| Compound | Space group | Case | Functional | Remark | Result |
|---|---|---|---|---|---|
| α-cristobalite SiO2(101) with 2.4 OSiMe3 and 2.4 OH per nm² | - | C atom (bonded to 3 H and Al; one of 2 alike) of intact adsorbed AlHMe2, coverage 0.61 per nm² | r²SCAN ΔSCF on r²SCAN+rVV10 geometries | its lab check passed, but had no case like this; one of several forms of this termination | BE(C 1s) relative to E<sub>vac</sub> of the surface prior to adsorption (single-line experimental calibration) 287.83 eV |
| amorphous HfO2 with 6.7 F per nm² | - | O atom (bonded to Mo, and to Hf of the surface; one of 2 alike) of intact adsorbed MoO2Cl2, coverage 0.84 per nm² | PBEsol ΔSCF on r²SCAN+rVV10 geometries | its lab check passed, but had no case like this; one small patch, and a learned potential made the glass; the surface is metastable, as it has a lower form; at best metastable, as a reacted form is lower; less sure, as electrons probably drifted into a level that the hole pulls down | BE(O 1s) relative to E<sub>vac</sub> of the surface prior to adsorption (single-line experimental calibration) 538.12 eV; oxygen 1s core-electron binding energy shift (ΔCEBE) from the same level in the substrate 2.35 eV |
| alpha-Al2O3 | R-3c | Co on Al's site, net spin 3 μB at charge -1 and 2 μB at charge -2 | r²SCAN + one-dimensional multiphonon theory with HSE06 coupling | such values missed their lab check badly, and real capture can be far faster | electron trapping cross-section at 300 K, direct multiphonon mechanism, trap charge -1 before capture 7.7e-18 cm² |
| β-Si<sub>3</sub>N<sub>4</sub>(0001) surface terminated with 6.0 NH<sub>2</sub> and 6.0 NH per nm² | - | band of the N-C stretch of CH3 bonded to N (mixed with the C-C stretch of CH3 bonded to C; the lower in wavenumber of 2 such; one mode per cell) at the reacting site before the step N-Hf(NH2)(NEtMe)2* + NH3 → N-Hf(NH2)2(NEtMe)* + HNEtMe (earlier: Hf(NEtMe)4 binds at N-H and loses NEtMe as HNEtMe, then NH3 replaces the grafted group's NEtMe with NH2, releasing HNEtMe), 1.5 nm² cell | rev-vdW-DF2 | such values missed their lab check in r2SCAN+rVV10 | wave number (harmonic) 980 cm-1 |
| reaction Rh(acac)(cod)(g) + BH3(g) → Rh(s) + BH2OC(CH3)(CHC(CH3)(O))(g) + 19/20 CHCCHCHCCH(g) + 23/10 CH4(g) | - | acac: acetylacetonate, cod: 1,5-cyclooctadiene | optB88-vdW//rev-vdW-DF2 | this method missed its lab check, putting depositions too far uphill | reaction energy without zero-point or thermal corrections 0.82 eV; ΔG at 200 °C with each gas at 1 bar -1.44 eV; ΔG at 300 °C with each gas at 1 bar -1.88 eV; ΔG at 400 °C with each gas at 1 bar -2.31 eV |